Within RPBE, interstitial O at the (8 -9 1 5)/(4 -3 -1 -15) asymmetric grain boundary (86°) of hcp Ru (site at rank 136 of 143 in descending stability according to a machine-learned interatomic potential, solute atoms per area 0.97 nm⁻²) (remark: not checked against measurements) is found to have an energy change on moving the solute from its most stable site in bulk Ru to this site (negative if bound) of -0.13 eV.